Computed values

Within r²SCAN+rVV10, R-3m CdCl2(0001) on R-3m NaTmS2(0001) is found to have a work per unit area to separate the interface into two free surfaces of 0.27 J/m2, a minimum interfacial distance of 3.06 Å and a potential step due to the interface dipole of 0.83 eV. Mg substituting for Al or Ga at the Al0.25Ga0.75As/GaAs(001) interface (incorporated dose: 1.56x10^14 at/cm2) was studied in r²SCAN, where its energy to transfer the dopant from the GaAs interior to the interface equals 0.00 eV, its energy to transfer the dopant from the Al0.25Ga0.75As interior to the interface equals -0.02 eV and its partitioning energy (bulk Al0.25Ga0.75As minus bulk GaAs) equals 0.02 eV. Within r²SCAN with HSE06 band edges, a film of NbCrN on AlAs(001) (remark: this method failed its lab check) is found to have an n-type Schottky barrier of 0.89 eV and a p-type Schottky barrier of 1.10 eV. Within r²SCAN+rVV10, zircon-type HfSiO4(101)/single-layer WS2 (remark: an idealized interface; this method failed its lab check) is found to have a clamped-ion inverse interface capacitance of 8.2 m²/F and an interface contribution to EOT (frozen ions) of 2.8 Å. F-43m GaAs(110) on Cm AlGa3N4(010) [wurtzite (11-20)] was studied in r²SCAN+rVV10, where its work per unit area to separate the interface into two free surfaces equals 1.09 J/m2, its minimum interfacial distance equals 1.93 Å and its potential step due to the interface dipole equals 0.00 eV. tetragonal ZnSnP2(100)/tetragonal BaSrTi2O6(110) [perovskite (100)] was studied in r²SCAN+rVV10, where its work per unit area to separate the interface into two free surfaces equals 0.34 J/m2, its minimum interfacial distance equals 1.66 Å and its potential step due to the interface dipole equals 0.11 eV. Within r²SCAN+rVV10 with dielectric-dependent hybrid r²SCAN band edges, tetragonal AlGaAs2(112) [zincblende (110)] grown on tetragonal CuAlSe2(110), coincidence cell 2 (remark: not checked against measurements) is found to have a valence band offset ΔE_v (positive if lower in the substrate) of 0.43 eV and a conduction band offset ΔE_c (positive if lower in the substrate) of -0.27 eV. Within r²SCAN+rVV10 with HSE06 band edges, the 2D heterostructure MoSTe/WSSe is found to have a conduction band offset ΔE_c (positive if lower in the bottom layer) of 0.030 eV. Er3Si5 on InAlP2(110) was studied in r²SCAN, where its interface energy equals -0.18 J/m2. Within r²SCAN+rVV10, Fm-3m Cu(100) on Amm2 BaTiO3(100) (remark: this method failed a lab check: work of separation) is found to have a work per unit area to separate the interface into two free surfaces of 1.39 J/m2. Within r²SCAN+rVV10, α-Pt2Si(100)/monoclinic BiScO3(010) (remark: this method failed a lab check: work of separation) is found to have a work per unit area to separate the interface into two free surfaces of 1.63 J/m2. Within r²SCAN, Nb3Ni in contact with HfSiO4 (remark: a learned potential made the glass; this method failed a lab check: effective work function on HfO₂) is found to have an effective work function of the metal on the dielectric of 4.199 eV. Within r²SCAN+rVV10 with HSE06 band edges, P42/mbc PdSe(100) on P4/nmm LaOF(101) is found to have a valence band offset ΔE_v (positive if lower in the substrate) of 1.53 eV and a conduction band offset ΔE_c (positive if lower in the substrate) of -3.95 eV. W(110) on LaPO4(001) (monazite structure) was studied in r²SCAN+rVV10 with HSE06 band edges, where its n-type Schottky barrier equals 2.86 eV. GaAs/In0.4375Ga0.5625As0.5625P0.4375 on GaAs(001) was studied in HSE06 with spin–orbit coupling, where its conduction band offset ΔE_c (positive if lower in the first layer) equals -0.114 eV, its valence band offset ΔE_v (positive if lower in the second layer) equals 0.092 eV, its theoretical bandgap of the first layer equals 1.304 eV and its theoretical bandgap of the second layer equals 1.282 eV. tetragonal CaO2(001) grown on tetragonal Zr3GeO8(001) was studied in r²SCAN+rVV10 with HSE06 band edges, where its valence band offset ΔE_v (positive if lower in the substrate) equals 1.65 eV and its conduction band offset ΔE_c (positive if lower in the substrate) equals 1.04 eV. Within r²SCAN+rVV10, scheelite-type HfGeO4(001)/tetragonal TeO2(100) is found to have a work per unit area to separate the interface into two free surfaces of 0.70 J/m2, a minimum interfacial distance of 2.10 Å and a potential step due to the interface dipole of 0.93 eV. Within r²SCAN+rVV10, fcc Pt(111)/hexagonal ScB2(0001) is found to have a work per unit area to separate the interface into two free surfaces of 5.64 J/m2, a minimum interfacial distance of 2.52 Å and a contact potential difference Φ(film) − Φ(substrate) of 1.82 eV. Ga0.8Mg0.2O1.4 on a GaN substrate was studied in r²SCAN with hybrid band edges (remark: a learned potential made the glass), where its valence band offset (hole barrier) equals 1.257 eV. a film of Ni on AlN(000-1) was studied in r²SCAN with HSE06 band edges (remark: this method failed its lab check), where its n-type Schottky barrier equals 3.25 eV and its p-type Schottky barrier equals 2.35 eV. Within r²SCAN+rVV10, the Ir(111)/rock salt-type CaO(001) interface (remark: this method failed a lab check: a work of adhesion's change between two substrates) is found to have a reversible work per unit area to separate the interface into two free surfaces of 1.08 J/m2, a work of adhesion (capped at twice the metal surface energy) of 1.08 J/m2 and a contact angle θ of 129 deg. Within r²SCAN+rVV10, cubic AcH2(110)/α-Mg3Sb2(10-11) is found to have a minimum interfacial distance of 1.87 Å and a potential step due to the interface dipole of -1.12 eV. La in place of Ti at the interface of TiSi(111) on Si(001) (1.12×10¹⁴ per cm²) was studied in HSE (remark: an idealized interface; the same calculation in r2SCAN failed its lab check), where its energy change on moving the impurity from the main interface site to the Ti site in the second atomic layer of TiSi equals 0.00 eV and its substitutional impurity energy on the titanium site in the bulk region of TiSi, referenced to the principal interface site equals 2.97 eV. Within r²SCAN with HSE06's opening, amorphous SiO2/largely crystalline HfO2 with an oxide layer of Ce (remark: a learned potential made the glass) is found to have a theoretical slab band-gap energy of 2.709 eV.